1. monoclinic BaN₃Re (C2/c, no. 15): G0W0 with spin-orbit coupling calculated E_gap 3.01 eV